First-principles data

- MgHgSe2 (I-42d), (110) surface, 10.6 Å film: HSE06 computed band gap 2.22 eV
- SnSi6Ge7 (#8): r²SCAN lattice constant a 17.34 Å, lattice constant b 3.975 Å, lattice constant c 9.739 Å
- CdTe (Pnma), (110) surface, 7.9 Å film: PBEsol+D3(BJ) computed band gap 1.49 eV [observed: bulk CdTe (cubic, F-43m): band gap = 1.44 eV (direct)]
- V2TaHfGe2 (#99), neutral Hf vacancy, 24-atom cell, μi = μi(pure element): PET-MAD-S 1.6 (machine-learned potential) formation energy 3.46 eV